{"formula": "AlB2-type titanium diboride", "sg": "P6/mmm, #191", "case": "(10-11) face", "experiment": "TiB2 (P6/mmm): work function = 3.95 eV (Richardson constant A = 35 A/cm2/K2, thermionic emission)", "xc": "r²SCAN", "WF [eV]": 4.52}
{"formula": "InPr4Ge3", "sg": "Pmm2, #25", "xc": "r²SCAN", "shear modulus G [GPa]": 40, "modulus of elasticity [GPa]": 101}
{"formula": "Al2Zn3S6", "sg": "R3, #146", "xc": "HSE", "total magnetic moment per atom [μB per atom]": 0.00}
{"formula": "Tl2Mg4Sr", "sg": "P4_2/mnm, #136", "xc": "r²SCAN", "total magnetic moment per atom [μB per atom]": 0.00}